| Crystal | Symmetry | Theory | Remark | Cell volume per atom [Å³ per atom] |
|---|---|---|---|---|
| tetragonal Y-Mn-Sn compound YMn2Sn2 | I4/mmm, tetragonal | DFT-r2SCAN | not the ground state | 22.5 |